Simulation summary

[DD-RSH-CAM] ZnTe (F-43m), Cd substituting for Zn, 3.7% Cd (remark: doubtful: the k-mesh, or the interpolation on it, may be too coarse): calculated widest band gap in the vicinity of the Fermi level = 2.508 eV, calculated energy of the lowest unoccupied state relative to the highest occupied state = 2.508 eV; vs expt.: undoped ZnTe (F-43m): band gap = 2.26 eV (298 K)
[TPSSh] CdPbSe8Zn6 (P-42m, tetragonal): calculated widest band gap in the vicinity of the Fermi level = 0.951 eV, calculated energy of the lowest unoccupied state relative to the highest occupied state = 0.951 eV
[TASK] AgO2Rb (Pmmm, orthorhombic), O-site F (F_O), 1 in 16: total magnetization of the cell = 0.996 Bohr magnetons, largest single-site spin moment (m_max) = 0.190 Bohr magnetons
[r²SCAN-L] Ca3ZnAl3Sn2 (P31m), neutral Zn interstitial, 27-atom cell: density of states within about 0.4 eV of the Fermi energy = 0.338 states/eV per atom
[DFT (r2SCAN)] TiCo (Pnma), neutral Co vacancy, 32-atom cell: mean outward relaxation of the nearest neighbours around the defect = 0.011 Å, largest host-atom relaxation distance = 0.124 Å
[optPBE-vdW] Cl3CsK2 (Immm, orthorhombic), (010) slab, 9.8 Å film: ionization potential = 6.10 eV
[DFT (PBEsol)] MgSn5Te6 (C2/m): lowest q = 0 optical phonon frequency ν_opt (minus sign if imaginary) = 48.09 cm⁻¹
[DFT (r2SCAN)] N5Nb2TiZr2 (I4mm, tetragonal): unit-cell edge length a = 3.146 Å, c lattice constant = 22.38 Å
[DFT (r2SCAN)] IrSi2Ti2 (P4/mbm, tetragonal), (100) slab, 9.1 Å film: density of states within about 0.2 eV of the Fermi energy = 0.471 states/eV per atom
[DFT (PBEsol)] PdPt3W2 (Pmm2, orthorhombic): θ_D^el = 370.4 K
[hybrid DFT (HSE06)] Ca2PtSi (R3m, rhombohedral): density of states within about 0.4 eV of the Fermi energy = 0.519 states/eV per atom
[DFT (PBEsol)] SnZr8, (110) film, about 14 Å thick ({100} on the underlying cubic axes): WF = 4.09 eV